Q: What does HSE06-D3(BJ)//r²SCAN+rVV10 give for the reaction O-H* + MoO2Cl2 → O-MoO2Cl* + HCl at a full inhibitor layer of pivalic acid (bound by tBuCOOH + OH* → C5H9O2* + H2O; 3.6 per nm²), less one molecule per cell, on a-Al2O3 (7.2 OH/nm²) (1.11 nm² cell) (remark: not checked against measurements; one patch of a glass that a learned potential made; the slab has a lower form)?
A: The energy of the separated products relative to the separated reactants is -0.33 eV.

Task: estimate the RPBE//rev-vdW-DF2 result for the reaction Ru(EtCp)(dmpd)* → Ru(CH3C(CH)CHC(CH2)CH3)(EtCp)* + H* on Ru(0001) (dmpd: 2,4-dimethylpentadienyl) (remark: this method puts whole depositions too far uphill; an adsorbed state has a lower form, perhaps behind a barrier).
Answer: reaction energy at infinite separation of the adsorbed species -1.98 eV

Q: What does r²SCAN+rVV10//rev-vdW-DF2 give for the dissociation of adsorbed CH3I into adsorbed CH3 and I on Mo(110) (remark: not checked against measurements)?
A: The reaction energy at infinite separation of the adsorbed species is -2.47 eV.

Task: estimate the r²SCAN+rVV10 result for the reaction Sr-O + H2O → Sr-OH + H-O of one molecule with one Sr-O bond in glassy SrTiO3 (at one 2.59 Å bond picked as typical, with the attacked Sr bonded to 7 O, and the leaving O to 1 Ti and 3 Sr at angles of 89°, 97° and 110° to the bond) (remark: this method missed its lab check on reaction energies; a learned potential made the glass; other bonds change too; the search is unsure in glasses with a metal; the attacked bond doesn't fully break).
Answer: reaction energy ΔE referenced to the isolated molecule and the bare glass, negative if favorable 0.03 eV

Task: estimate the HSE06-D3(BJ)//r²SCAN+rVV10 result for the reaction O-H* + Ti(NMe2)4 → O-Ti(NMe2)3* + HNMe2 (Ti(NMe2)4 = tetrakis(dimethylamido)titanium) at a full inhibitor layer of acetic acid (bound by AcOH + OH* → C2H3O2* + H2O; 3.4 per nm²), less one molecule per cell, on amorphous SiO2 with 4.1 OH per nm² (1.45 nm² cell) (remark: not checked against measurements; one patch of a glass that a learned potential made; the separated products may be too high; the slab has a lower form).
Answer: energy of the separated products relative to the separated reactants -1.00 eV

Task: estimate the HSE06-D3(BJ)//r²SCAN+rVV10 result for the etch step F(g) → F (on its neighbour Ge), with none of the surface's bonds parted (the first reaction of F• near the Ge-Ge back bond of (*Ge)GeF3; once the site has reacted with 2 F2) on Si0.5Ge0.5(100)-(2×1), with one F on each dimer atom (1.22 nm² cell) (remark: not checked against measurements; its electronic state is in doubt; one random arrangement of the alloy; the product is barely a minimum).
Answer: E(product) − E(separated reactants) -2.36 eV

Task: estimate the rev-vdW-DF2 on r²SCAN+rVV10 geometries result for the reaction Si-CH3 + NH3 → Si-NH2 + CH4 of one molecule with one Si-CH3 bond in low-k organosilicate glass (SiCOH) with a 1:3 CH3:Si ratio (Si30C10O55H30 supercell) (lowest found in a search over such bonds) (remark: the same calculation in r2SCAN+rVV10 missed its lab check on reaction energies; the glass is a bond-switching model).
Answer: net reaction energy (zero at infinitely separated molecule and glass, byproduct evolved as free gas, exothermic negative) -0.80 eV

Task: estimate the r²SCAN+rVV10//rev-vdW-DF2 result for the reaction CH2CCHC* → CHCCHC* + H* on Al/Ir-terminated IrAl(110) (remark: not checked against measurements).
Answer: reaction energy at infinite separation of the adsorbed species -0.37 eV

Task: estimate the HSE06-D3(BJ)//r²SCAN+rVV10 result for the reaction [CH3O3S]* + Ru(tmm)(CO)3 → [CH3O3S]Ru(tmm)(CO)2* + CO (Ru(tmm)(CO)3 = tricarbonyl(trimethylenemethane)ruthenium) at a full inhibitor layer of methanesulfonic acid (bound by MeSO3H + NH2* → CH3SO3* + NH3; 3.4 per nm²) on amorphous Si3N4 with 4.3 NH2 and 4.3 NH per nm² (1.16 nm² cell) (remark: not checked against measurements; its edge-sharing tetrahedra may be unusually reactive; one patch of a glass that a learned potential made; the slab has a lower form).
Answer: E(adsorbed products) − E(separated reactants) 0.92 eV and energy of the separated products relative to the separated reactants 1.08 eV

Q: What does RPBE//rev-vdW-DF2 give for the reaction CH3C(O)CHCHCHCH* + O* → CH3C(O)CHCHCHC* + OH* on Rh(211) (remark: not checked against measurements)?
A: The reaction energy at infinite separation of the adsorbed species is -0.75 eV.

Q: What does r²SCAN+rVV10 give for the reaction [C6H6N]* + MoOF4 → F* + [C6H6N]MoOF3* at a full inhibitor layer of aniline (bound by aniline → C6H6N* + ½ H2; 4.5 per nm²) on clean TiN (100) facet (1.78 nm² cell) (remark: not checked against measurements; other bonds change too)?
A: The energy of the separated products relative to the separated reactants is 0.25 eV.

Task: estimate the RPBE//rev-vdW-DF2 result for the reaction CHCHCC(C)O* + O* → CCHCC(C)O* + OH* on Ir(211) (remark: not checked against measurements).
Answer: reaction energy at infinite separation of the adsorbed species 0.44 eV

Task: estimate the RPBE//rev-vdW-DF2 result for the reaction H2O* + O* → 2 OH* on N-terminated ε-TaN(10-11) (remark: not checked against measurements).
Answer: reaction energy at infinite separation of the adsorbed species -0.54 eV

Q: What does HSE06-D3(BJ)//r²SCAN+rVV10 give for the etch step (*O)(*Si)(*SiH)SiH + H(g) → (*Si)(*SiH)SiH2 + *O• (H• breaking the Si-O back bond, from the Si side; O inserted in one of its back bonds) on dimerized Si(100)-(2×1) with one terminal Si-H bond per dimer atom (1.18 nm² cell) (remark: not checked against measurements; other bonds change too)?
A: The E(product) − E(separated reactants) is -0.21 eV.

Q: What does r²SCAN+rVV10//rev-vdW-DF2 give for dissociation of adsorbed SiCl4 into SiCl3* and Cl* on Si-terminated Mo5Si3(110) (remark: not checked against measurements)?
A: The reaction energy at infinite separation of the adsorbed species is -1.55 eV.

Task: estimate the optB88-vdW//rev-vdW-DF2 result for breakdown of CH2CCH2 already adsorbed on copper (111) into CH2C* and CH2* (remark: not checked against measurements).
Answer: reaction energy at infinite separation of the adsorbed species 1.10 eV

Q: What does ωB97M-V//r²SCAN+rVV10 give for the reaction Ga(CH3)3(g) → Ga(CH3)2* + CH3* (dissociative adsorption) at two atoms of one trimer (bare As and bare As) on clean (2×2)-reconstructed GaAs(111)B surface (1.66 nm² cell) (remark: not checked against measurements; other bonds change too)?
A: The energy of the product relative to the separated reactants is 0.19 eV.

Q: What does HSE06-D3(BJ)//r²SCAN+rVV10 give for the ligand transfer O* + BF3 → O-BF2* + F*, which hands F to a top Mo atom (originally bonded to 6 O) on bare (010) surface of α-MoO3 (1.29 nm² cell) (remark: not checked against measurements; a structure isn't fully relaxed; the slab may be too thin)?
A: The E(product) − E(separated reactants) is 0.47 eV.

Task: estimate the rev-vdW-DF2 result for the reaction SiI2CH3* → SiICH3* + I* on Si-terminated TaSi2(10-12) (remark: not checked against measurements; the surface itself rearranges).
Answer: reaction energy at infinite separation of the adsorbed species -0.42 eV

Q: What does r²SCAN+rVV10 give for the reaction Si-C + HF → Si-F + H-C of one molecule with one Si-C bond in SiBCN glass (H atomic fraction 8%, model stoichiometry Si28B24N54C8H10) (lowest found in a search over such bonds) (remark: this method missed its lab check on reaction energies; the glass is a bond-switching model; this glass's gap and easiest reactions may be those of defects; the attacked bond doesn't fully break)?
A: The reaction energy ΔE referenced to the isolated molecule and the bare glass, negative if favorable is -3.54 eV.

Q: What does optB88-vdW//rev-vdW-DF2 give for the reaction Mo(N(CH3)2)* → Mo* + N(CH3)2* on Mo/N-terminated β-Mo2N(001) (remark: this method puts whole depositions too far uphill)?
A: The reaction energy at infinite separation of the adsorbed species is 0.55 eV.

Q: What does rev-vdW-DF2 give for the conversion of the SiI3OC(CH3)(CHC(CH3)(O)) adsorbate to acetylacetonate and SiI3 adspecies at the Si-terminated (111) face of CoSi2 (acac: acetylacetonate) (remark: not checked against measurements; a lower, chelated state may have been missed)?
A: The reaction energy at infinite separation of the adsorbed species is -0.68 eV.

Q: What does rev-vdW-DF2//r²SCAN+rVV10 give for the reaction O-H* + HfCp(NMe2)3 → O-Hf(C5H5)(NMe2)2* + HNMe2 (HfCp(NMe2)3 = (cyclopentadienyl)tris(dimethylamido)hafnium) at a full inhibitor layer of butanethiol (bound by BuSH + OH* → C4H9S* + H2O; 3.3 per nm²), less one molecule per cell, on a-HfO2 (6.7 OH/nm²) (1.19 nm² cell) (remark: not checked against measurements; one patch of a glass that a learned potential made)?
A: The E(adsorbed products) − E(separated reactants) is -0.92 eV.

Task: estimate the r²SCAN+rVV10//rev-vdW-DF2 result for dissociation of adsorbed AlH(CH3)Cl into adsorbed AlH(CH3) and an adsorbed Cl atom on Al-terminated γ-TiAl(110) (remark: this method puts whole depositions too far uphill; the slab's lower magnetic state isn't used).
Answer: reaction energy at infinite separation of the adsorbed species 0.22 eV